Computed values

crystal  space group  system  theory  remark  surface energy [J/m²]  experiment
MoW (010)  Imma  film 8.9 angstroms in thickness  LDA  doubtful: it includes the strain energy of another functional's geometry  3.62  -
AgCuS  Cmcm  (010) surface, 10.1 Å film  SevenNet-l3i5 (machine-learned potential)  -  0.29  -
tin monophosphide (100)  I4mm  film 11.6 angstroms in thickness  PET-OMAD-S (machine-learned potential)  -  0.74  -
α-zirconium monosilicide (010)  -  film 5.7 angstroms in thickness  LDA  doubtful: it includes the strain energy of another functional's geometry  2.10  -
theta-Al2O3  C2/m  (100) surface, 17.4 Å film  PET-OMat-S (machine-learned potential)  -  0.62  Al2O3 (phase not stated): mean surface energy 0.905 J/m² (face)
α-cobalt (0001)  P6₃/mmc  film 11.9 angstroms in thickness  PBEsol  -  2.52  Co (β (HCP), P63/mmc): mean surface energy 2.1 J/m²
Nb2WMo2  C2/m  (100) surface, 6.5 Å film  revPBE  doubtful: it includes the strain energy of another functional's geometry  2.77  -
Ca2GaSb  Amm2  (010) surface, 4.6 Å film  PET-OMAD-S (machine-learned potential)  -  0.73  -
L11 CuNi (112̄0)  R3̄m  film 7.5 angstroms in thickness  PBEsol  doubtful: it includes the strain energy of another functional's geometry  2.38  -
TiGeO₄ (010)  Cmmm  film 12.9 angstroms in thickness  PBE  doubtful: it includes the strain energy of another functional's geometry  0.71  -
ZnMg₂Si₃N₆ (010)  Cm  film 13.8 angstroms in thickness  r2SCAN  -  1.08  -
HfSnO4  Cmmm  (100) surface, 6.8 Å film  PBEsol  -  0.93  -
Ti  P6/mmm  (0001) surface, 14.9 Å film  LDA  doubtful: it includes the strain energy of another functional's geometry  2.17  Ti (P63/mmc): mean surface energy 1.7 J/m²
RhLaGe₃ (100)  I4mm  film 6.6 angstroms in thickness  MS2  doubtful: it includes the strain energy of another functional's geometry  1.17  -
CSi₇ (112̄0)  P3m1  film 9.1 angstroms in thickness  PBEsol  -  0.81  -
magnesium phosphide (111)  Pn3̄m  film 3.5 angstroms in thickness  revPBE+D3  doubtful: it includes the strain energy of another functional's geometry  0.84  -
rock salt zinc oxide (001)  Fm3̄m  film 6.4 angstroms in thickness  vdW-DF-cx  -  1.20  -
InYN₂ (001)  I4₁/amd  film 9.4 angstroms in thickness  MACE-MPA-0 (machine-learned potential)  -  0.93  -
Al₂PtRh (110)  P4/mmm  film 4.4 angstroms in thickness  LDA  -  1.88  -
CoMn₂O₃ (001)  Immm  film 4.5 angstroms in thickness  PBE  doubtful: it includes the strain energy of another functional's geometry  1.48  -
Ti₇ZrN₄ (010)  Amm2  film 7.0 angstroms in thickness  revPBE  doubtful: it includes the strain energy of another functional's geometry  2.29  -
wurtzite aluminum nitride (101̄0)  P6₃mc  film 10.8 angstroms in thickness  RPBE  doubtful: it includes the strain energy of another functional's geometry  2.04  -
MnP-type chromium phosphide (001)  -  film 11.9 angstroms in thickness  MACE-MPA-0 (machine-learned potential)  -  1.98  -
1T-NiTe2  P-3m1  (10-10) surface, 13.3 Å film  PBEsol  -  0.71  -